Calculations on an In atom (neighbours O at 2.07, 2.15, 2.21, 2.22, 2.24 and 2.27 Å; nearest metal Ga at 3.04 Å; 3.03 Å from the defect) at interstitial H (charge 0; as H on metal; nearest metals Zn at 1.7 Å, Zn at 1.8 Å, In at 3.0 Å, Zn at 3.1 Å and Ga at 3.5 Å) in amorphous InGaZnO4 of low density (5.24 g/cm³) with r2SCAN (remark: a learned potential made the glass; the structure isn't a minimum in HSE06; this form is never the stable one in HSE06) yield a spin-up minus spin-down s-electron count in the atomic PAW sphere of -0.001 electrons, a p contribution to the atom's net spin in its projector augmented-wave (PAW) sphere of -0.001 electrons and a n_d↑ − n_d↓ in the atom's PAW sphere of 0.000 electrons.
With r2SCAN, we obtain for an O atom (neighbours Ga at 1.87 Å (which has 4 O), Ga at 1.94 Å (4 O), Ga at 2.22 Å (6 O); H at 1.86 Å; 1.86 Å from the defect) with the most spin in its sphere at interstitial H (charge 0; as H on metal; nearest metals Ga at 1.8 Å, Ga at 2.3 Å, Ga at 2.7 Å, Ga at 3.0 Å and Ga at 3.0 Å) in amorphous Ga2O3 (remark: a learned potential made the glass; this form is never the stable one in HSE06) a spin-up minus spin-down s-electron count in the atomic PAW sphere of 0.012 electrons and a p contribution to the atom's net spin in its projector augmented-wave (PAW) sphere of 0.311 electrons.